Computed values

At the DFT-r2SCAN level, a (010) slab of intermetallic CaPdSn₂ (Cmcm) (terminated by Ca over 2 Sn) shows an E_surf of 0.6 J m-2.